Ga6PtCa (P4/mmm) by MACE-MPA-0 (machine-learned potential) -> second-order elastic constant C44 28.17 GPa, Poisson's ratio from the Hill-averaged bulk and shear moduli 0.324, longitudinal acoustic velocity (polycrystalline average) 3.744 km/s, polycrystalline shear wave velocity 1.911 km/s, θD from elastic constants 236.1 K
NbTaRu2N4 (P3m1) by SevenNet-l3i5 (machine-learned potential) (remark: doubtful: it relaxed to a cell whose proportions differ from the given one's by over 8%) -> second-order elastic constant C44 13.18 GPa, Poisson's ratio from the Hill-averaged bulk and shear moduli 0.444, longitudinal acoustic velocity (polycrystalline average) 5.347 km/s, polycrystalline shear wave velocity 1.693 km/s, θD from elastic constants 246.8 K